Simulation summary

Y3Ni2AuIn3 in P31m, Sc substituting for Y, 1 in 9
functional: PBEsol
substitution energy: 0.31 eV

Ga8Te3Se4S in P1, bismuth replacing tellurium (site 1 of 3), 1 in 6
functional: r2SCAN-L
remark: doubtful: it includes the strain energy of another functional's geometry
substitution energy: 1.45 eV

Y2IrRh in Fm-3m, Ni substituting for Ir, 1 in 8
functional: PET-OMat-S (machine-learned potential)
substitution energy: 0.98 eV

Ga3N2As in P63mc, magnesium replacing gallium (next to 4 N), 1 in 24
functional: LDA
remark: doubtful: it includes the strain energy of another functional's geometry
substitution energy: -1.77 eV